Li2IrReO6 (R3), neutral Li interstitial, 40-atom cell, from the pure elements / SevenNet-l3i5 (machine-learned potential) / formation enthalpy: -1.76 eV
Zn$_2$BiSbN$_4$ (#119) / revPBE / ΔH$_f$: 0.59 eV per atom